First-principles data

| formula | system | functional | remark | log10 of the reactive sticking probability at 300 °C, assuming no blocking by the layer |
|---|---|---|---|---|
| elementary step NH3* → NH2* + H* on O-covered Mo(110) with 10.7 preadsorbed O atoms per nm² | periodic surface cell of 1.12 square nanometres | harmonic transition-state theory on r2SCAN+rVV10//rev-vdW-DF2 | the same calculation in rev-vdW-DF2 missed its lab check on clean surfaces' barriers; the layer has a lower arrangement that the search missed; the barrier may be too high, as the path starts above the reactants' lowest state; any barrier to entering the layer is left out | -1.1 |